Calculated properties

Compound & Space group & Method & Result \\
\hline
PmGaTeO$_{6}$ & No. 163 & r2SCAN shifted to the HSE06 gap & ordinary-ray index of refraction at a wavelength of 589 nm 1.89; index of refraction along c at a wavelength of 589 nm 1.88 \\
C$_{7}$H$_{4}$BrNO$_{3}$ & No. 14 & r2SCAN+rVV10 shifted to the HSE06 gap & refractive index n$_{a}$ at 589 nm 1.79; index of refraction for b-polarized light (589 nm) 1.93; refractive index along c* at a wavelength of 589 nm 2.07 \\
α-caesium bifluoride & No. 140 & r2SCAN shifted to the HSE06 gap & ordinary-ray index of refraction at a wavelength of 589 nm 1.46; index of refraction along c at a wavelength of 589 nm 1.45 \\
PtAuF$_{6}$ & No. 15 & r2SCAN shifted to the HSE06 gap & n(589 nm) at 8° from the a axis 2.74; index of refraction for b-polarized light (589 nm) 2.07; RI at 589 nm (close to the ab-plane normal) 2.53 \\
TlGaMo2O8 & P-3m1 & r2SCAN shifted to the HSE06 gap & ordinary-ray index of refraction at a wavelength of 589 nm 1.99; index of refraction along c at a wavelength of 589 nm 2.02 \\
BaThV$_{2}$O$_{8}$ & No. 164 & r2SCAN shifted to the HSE06 gap & ordinary-ray index of refraction at a wavelength of 589 nm 1.89; index of refraction along c at a wavelength of 589 nm 1.97 \\
Sr$_{2}$AlSbTe$_{5}$ & No. 36 & r2SCAN+rVV10 shifted to the HSE06 gap & refractive index n$_{a}$ at 589 nm 5.27; index of refraction for b-polarized light (589 nm) 3.93; index of refraction along c at a wavelength of 589 nm 4.24 \\
NaBaBi & No. 189 & r2SCAN+rVV10 shifted to the HSE06 gap & ordinary-ray index of refraction at a wavelength of 589 nm 4.21; index of refraction along c at a wavelength of 589 nm 3.57 \\
BaPtSeO6 & P312 & r2SCAN shifted to the HSE06 gap & ordinary-ray index of refraction at a wavelength of 589 nm 2.18; index of refraction along c at a wavelength of 589 nm 1.98 \\
C27H18Br2 & C2 & r2SCAN+rVV10 shifted to the HSE06 gap & refractive index at 589 nm for light polarized almost perpendicular to the bc plane 1.76; index of refraction for b-polarized light (589 nm) 1.94; 589 nm refractive index for polarization 6° off the c-axis 1.95 \\
K$_{8}$P$_{2}$S & No. 71 & r2SCAN+rVV10 shifted to the HSE06 gap & refractive index n$_{a}$ at 589 nm 2.45; index of refraction for b-polarized light (589 nm) 2.41; index of refraction along c at a wavelength of 589 nm 2.76 \\
C$_{14}$H$_{13}$PS & No. 4 & r2SCAN+rVV10 shifted to the HSE06 gap & n(589 nm) at 39° from the a axis 1.79; index of refraction for b-polarized light (589 nm) 1.93; 589 nm refractive index for polarization 14° off the c-axis 1.94 \\
SrCoWO$_{6}$ & No. 5 & r2SCAN+U shifted to the HSE06 gap & 589 nm refractive index for polarization 12° off the c-axis 2.15; n(589 nm) at 12° from the a axis 2.42; index of refraction for b-polarized light (589 nm) 2.47 \\
AgPdO$_{2}$ & No. 53 & r2SCAN shifted to the HSE06 gap & refractive index n$_{a}$ at 589 nm 2.34; index of refraction for b-polarized light (589 nm) 1.00; index of refraction along c at a wavelength of 589 nm 0.80 \\
MgNiO2 & P4/mmm & r2SCAN+U shifted to the HSE06 gap & ordinary-ray index of refraction at a wavelength of 589 nm 2.00; index of refraction along c at a wavelength of 589 nm 2.01 \\
SrPd$_{2}$S$_{3}$ & No. 92 & r2SCAN shifted to the HSE06 gap & ordinary-ray index of refraction at a wavelength of 589 nm 2.92; index of refraction along c at a wavelength of 589 nm 3.76 \\